{"compound": "Hf3Zn2In", "space_group": "P4/mmm", "method": "DFT (PBEsol)", "remark": "without LO-TO splitting", "ω_max(Γ) [cm^-1]": 189}